DFT results

| Crystal | Space group | System | Functional | Remark | Result | measured |
|---|---|---|---|---|---|---|
| Mn5Co | P-62m | - | r2SCAN+rVV10 | - | density of electronic states g(E) within roughly 0.2 eV on either side of the Fermi level 1.184 states/eV per atom | - |
| Sr₂Pd₄As₃Pb | P-4m2, No. 115 | - | rVV10 | - | density of electronic states g(E) within roughly 0.2 eV on either side of the Fermi level 0.595 states/eV per atom | - |
| Ir₂ZrTiY | I-4m2, No. 119 | - | DFT-PBEsol | - | density of electronic states g(E) within roughly 0.2 eV on either side of the Fermi level 0.856 states/eV per atom; G_H 33.65 GPa; Young's modulus (Voigt–Reuss–Hill average) 93.89 GPa; C11 181.3 GPa; C12 128.6 GPa; C13 126.9 GPa | - |
| NiVGe | P-6m2, No. 187 | [0001], [1-100] shear strain component = +1.5% | DFT (LDA) | - | density of electronic states g(E) within roughly 0.2 eV on either side of the Fermi level 1.051 states/eV per atom; Fermi-surface average of v_F 1.837 10⁵ m/s | - |
| Mo₇Ni | P4/mmm, No. 123 | - | DFT-r2SCAN | - | density of electronic states g(E) within roughly 0.2 eV on either side of the Fermi level 0.774 states/eV per atom | - |
| LaCoGe | P4/nmm | -1.5% biaxial strain in the (001) plane | DFT-r2SCAN | doubtful: it relaxed to a cell whose proportions differ from the given one's by over 8% | density of electronic states g(E) within roughly 0.2 eV on either side of the Fermi level 0.756 states/eV per atom; spin polarization around the Fermi energy -24.06 %; maximum site-projected spin moment 1.270 Bohr magnetons; orbital moment m_orb of the most strongly magnetic element 0.055 Bohr magnetons; ΔE vs. the undeformed cell 3.409 meV/atom; direction-averaged in-plane stress σ_ip (positive for tension) -1.099 GPa | - |
| Mo₂V₇ | C2/m, No. 12 | under an applied pressure of 6 GPa | MS0 | - | density of electronic states g(E) within roughly 0.2 eV on either side of the Fermi level 1.336 states/eV per atom | - |
| CdAgSeF | P4/nmm, No. 129 | - | DFT-r2SCAN | - | density of electronic states g(E) within roughly 0.2 eV on either side of the Fermi level 0.116 states/eV per atom | - |
| NiCo₃Nb₂Si₄ | P-4m2, No. 115 | - | DFT-r2SCAN | - | density of electronic states g(E) within roughly 0.2 eV on either side of the Fermi level 0.376 states/eV per atom; spin polarization around the Fermi energy -16.28 %; maximum site-projected spin moment 0.764 Bohr magnetons | - |
| Sc₆TeSe | Amm2, No. 38 | (001) plane strained biaxially by +1% | DFT (LDA) | doubtful: the average over energy may be far from the value at the Fermi level itself, and can even change the other way | density of electronic states g(E) within roughly 0.2 eV on either side of the Fermi level 1.226 states/eV per atom | - |
| Ti3MoSi4 | Pm | - | DFT-PBEsol | - | density of electronic states g(E) within roughly 0.2 eV on either side of the Fermi level 0.592 states/eV per atom | - |
| NiPtIr₂ | P4/mmm, No. 123 | - | DFT-PBEsol | - | density of electronic states g(E) within roughly 0.2 eV on either side of the Fermi level 1.242 states/eV per atom; Fermi-surface average of v_F 3.649 10⁵ m/s | - |
| ZrTeS₂ | Pm, No. 6 | - | rev-vdW-DF2 | - | density of electronic states g(E) within roughly 0.2 eV on either side of the Fermi level 0.171 states/eV per atom | - |
| Au₆PtIn | I4/mmm, No. 139 | - | r2SCAN+rVV10 | - | density of electronic states g(E) within roughly 0.2 eV on either side of the Fermi level 0.285 states/eV per atom | - |
| Au5Sn | R32 | +3% biaxial strain in the (0001) plane | r2SCAN+rVV10 | doubtful: the k-mesh, or the interpolation on it, may be too coarse | density of electronic states g(E) within roughly 0.2 eV on either side of the Fermi level 0.322 states/eV per atom | - |
| SnCu₅Si | P4/mmm, No. 123 | - | DFT-PBEsol | - | density of electronic states g(E) within roughly 0.2 eV on either side of the Fermi level 0.289 states/eV per atom | - |
| ZrY₂O₃ | P-3m1, No. 164 | - | DFT-HSE06 | - | density of electronic states g(E) within roughly 0.2 eV on either side of the Fermi level 0.286 states/eV per atom | - |
| Ga₃Ba₂Ge | Imm2, No. 44 | - | DFT-PBEsol | - | density of electronic states g(E) within roughly 0.2 eV on either side of the Fermi level 0.593 states/eV per atom | - |
| Nb₃Se | Pm-3n, No. 223 | - | WC | - | density of electronic states g(E) within roughly 0.2 eV on either side of the Fermi level 0.562 states/eV per atom | - |
| HfZrCo2Zn2 | Amm2 | +1.5% shear strain between [010] and [100] | DFT (LDA) | - | density of electronic states g(E) within roughly 0.2 eV on either side of the Fermi level 0.565 states/eV per atom | - |
| PbSnCr₆ | Pm-3, No. 200 | in the unit cell of Mo₆SnPb | DFT-PBEsol | doubtful: a control may not isolate what it is meant to, or may not be quite as described | density of electronic states g(E) within roughly 0.2 eV on either side of the Fermi level 0.984 states/eV per atom | - |
| InMnHf₂ | P4/mmm, No. 123 | - | AM05 | - | density of electronic states g(E) within roughly 0.2 eV on either side of the Fermi level 0.392 states/eV per atom; Fermi-surface average of v_F 2.815 10⁵ m/s; G_H 51.98 GPa; Young's modulus (Voigt–Reuss–Hill average) 137.2 GPa; C11 247.3 GPa; C12 79.07 GPa | - |
| WCo3CuAl3 | P4mm | - | r2SCAN+rVV10 | - | density of electronic states g(E) within roughly 0.2 eV on either side of the Fermi level 0.738 states/eV per atom; spin polarization around the Fermi energy -35.86 %; maximum site-projected spin moment 1.909 Bohr magnetons | - |
| Cu₂Ag | Cmcm, No. 63 | [100], [010] shear strain component = +4.5% | DFT-r2SCAN | - | density of electronic states g(E) within roughly 0.2 eV on either side of the Fermi level 0.289 states/eV per atom; ΔE vs. the undeformed cell 5.142 meV/atom; stress in shear 2.699 GPa | - |
| FePtSi | P63/mmc | on the lattice of FeNiSi | rev-vdW-DF2 | - | density of electronic states g(E) within roughly 0.2 eV on either side of the Fermi level 0.860 states/eV per atom; maximum site-projected spin moment 0.022 Bohr magnetons | - |
| MnGaGe | P4/nmm | - | optB88-vdW | - | density of electronic states g(E) within roughly 0.2 eV on either side of the Fermi level 0.629 states/eV per atom; spin polarization around the Fermi energy -58.12 %; maximum site-projected spin moment 1.736 Bohr magnetons | ordered moment 1.66 μB (Cu2Sb type, for Mn, M(I) site) |
| Al₈Cu | I4/mmm, No. 139 | in the unit cell of NbAl₈ | DFT-r2SCAN | - | density of electronic states g(E) within roughly 0.2 eV on either side of the Fermi level 0.314 states/eV per atom | - |
| ScIrRu2 | P4/mmm | - | HSEsol | - | density of electronic states g(E) within roughly 0.2 eV on either side of the Fermi level 0.747 states/eV per atom; Fermi-surface average of v_F 5.523 10⁵ m/s | - |
| Mo₂Zr₃HfSi₄ | Amm2, No. 38 | (001) plane strained biaxially by -2% | r2SCAN+SOC | doubtful: the average over energy may be far from the value at the Fermi level itself, and can even change the other way | density of electronic states g(E) within roughly 0.2 eV on either side of the Fermi level 0.308 states/eV per atom | - |
| PtRu₂W | Amm2, No. 38 | (001) plane strained biaxially by -2% | DFT-PBEsol | - | density of electronic states g(E) within roughly 0.2 eV on either side of the Fermi level 0.747 states/eV per atom; ΔE vs. the undeformed cell 18.93 meV/atom; direction-averaged in-plane stress σ_ip (positive for tension) -10.94 GPa | - |
| Bi₂Ru | Fm-3m, No. 225 | - | SCAN | - | density of electronic states g(E) within roughly 0.2 eV on either side of the Fermi level 0.625 states/eV per atom; Fermi-surface average of v_F 5.937 10⁵ m/s; total energy with respect to the C2/m structure 116.8 meV/atom | - |
| MnFe3Pd3Ni | Pmm2 | - | DFT-PBEsol | - | density of electronic states g(E) within roughly 0.2 eV on either side of the Fermi level 0.693 states/eV per atom; spin polarization around the Fermi energy -54.10 %; maximum site-projected spin moment 3.414 Bohr magnetons | - |